DFT results

hexagonal palladium(IV) oxide (PdO2) (P63mc), +0.5% biaxial strain in the (0001) plane
functional: rev-vdW-DF2
computed Eg (direct): 1.375 eV